Ba₂TiSi₂O₈ (P4bm, tetragonal)
functional: PBEsol
e33,max: 1.47 C/m2
largest g33 over all crystal orientations: 190.8 mV m/N
dh: 6.3 pC/N
maximum thickness-mode coupling k_t² for longitudinal bulk acoustic waves: 13.0 %
lowest eigenvalue of the piezoelectric strain tensor d_3jk (field along polar axis 3): -0.9 pC/N
largest squared coupling factor of the thickness-shear mode: 48.8 %

Sr2FeAl3O8 (P21)
functional: r2SCAN
e33,max: 1.03 C/m2
highest longitudinal piezoelectric charge constant: 10.8 pC/N
highest piezoelectric charge constant in shear: 11.82 pC/N
dh: 7.2 pC/N
lowest eigenvalue of the piezoelectric strain tensor d_3jk (field along polar axis 3): -4.6 pC/N
largest thin-film transverse piezoelectric coefficient e31,f: 0.48 C/m2

wurtzite MgS (P63mc)
functional: PBEsol
e33,max: 0.69 C/m2
highest longitudinal piezoelectric charge constant: 17.9 pC/N
largest g33 over all crystal orientations: 221.4 mV m/N
highest piezoelectric charge constant in shear: 22.2 pC/N
dh: 2.1 pC/N
maximum thickness-mode coupling k_t² for longitudinal bulk acoustic waves: 8.8 %

wurtzite GaN (P63mc)
functional: PBEsol
e33,max: 0.77 C/m2
highest longitudinal piezoelectric charge constant: 2.7 pC/N
largest g33 over all crystal orientations: 26.8 mV m/N
highest piezoelectric charge constant in shear: 4.0 pC/N
dh: 0.2 pC/N
maximum thickness-mode coupling k_t² for longitudinal bulk acoustic waves: 1.6 %

Sc2Zr5O13 (R3)
functional: r2SCAN
e33,max: 1.95 C/m2
highest longitudinal piezoelectric charge constant: 9.8 pC/N
largest g33 over all crystal orientations: 26.0 mV m/N
highest piezoelectric charge constant in shear: 10.3 pC/N
dh: 4.4 pC/N
maximum thickness-mode coupling k_t² for longitudinal bulk acoustic waves: 3.6 %

Li2FeSiO4 (Pmn21)
functional: r2SCAN
e33,max: 1.16 C/m2
highest longitudinal piezoelectric charge constant: 12.1 pC/N
highest piezoelectric charge constant in shear: 15.69 pC/N
dh: 2.7 pC/N
lowest eigenvalue of the piezoelectric strain tensor d_3jk (field along polar axis 3): -5.8 pC/N
largest thin-film transverse piezoelectric coefficient e31,f: 1.06 C/m2

Bi₂₄Nb₂O₄₁ (P222, orthorhombic)
functional: PBEsol
e33,max: 0.36 C/m2
highest longitudinal piezoelectric charge constant: 8.2 pC/N
largest g33 over all crystal orientations: 25.6 mV m/N
highest piezoelectric charge constant in shear: 28.2 pC/N
dh: 0.0 pC/N
maximum thickness-mode coupling k_t² for longitudinal bulk acoustic waves: 0.5 %

kesterite Ag₂ZnGeS₄
functional: r2SCAN
e33,max: 0.33 C/m2
highest longitudinal piezoelectric charge constant: 7.4 pC/N
largest g33 over all crystal orientations: 86.2 mV m/N
highest piezoelectric charge constant in shear: 16.7 pC/N
dh: 0.0 pC/N
maximum thickness-mode coupling k_t² for longitudinal bulk acoustic waves: 1.3 %

Li₂MnSnO₄ (Pc, monoclinic)
functional: r2SCAN
e33,max: 1.30 C/m2
highest longitudinal piezoelectric charge constant: 24.1 pC/N
highest piezoelectric charge constant in shear: 29.6 pC/N
dh: 3.5 pC/N
largest thin-film transverse piezoelectric coefficient e31,f: 1.27 C/m2